Calculated properties

An O atom (bonded to 1 In and 2 Ga at 1.98 to 2.08 Å) in amorphous In-Ga oxide (In:Ga = 1:5) (defect-free, quenched sample 7) was studied in r2SCAN (remark: such values missed their lab check; a learned potential made the glass), where its ¹⁷O QCC (C_Q) equals -4.13 MHz and its EFG tensor asymmetry equals 0.86. An O atom (bonded to 1 Ga and 3 Zn; 3.97 Å from the defect) at interstitial H (charge +1; as a hydroxyl; nearest metals Zn at 2.3 Å, Zn at 2.5 Å, Ga at 2.6 Å, Zn at 2.8 Å and Ga at 2.9 Å) in a-GaZnO (Ga:Zn = 1:2) was studied in HSE06 on r2SCAN geometries (remark: such values missed their lab check; a learned potential made the glass; includes a lasting rearrangement of the glass), where its ¹⁷O QCC (C_Q) equals -3.16 MHz.